tetragonal ordered Hf₀.₅Zr₀.₅PdAgIn (P-4m2, No. 115)
functional: DFT-r2SCAN
resistivity times mean free path along worst axis: 18.1 ×10⁻¹⁶ Ω m²

tetragonal ZnAg₅Sb (P4/mmm, No. 123)
functional: DFT-r2SCAN
resistivity times mean free path along worst axis: 11.0 ×10⁻¹⁶ Ω m²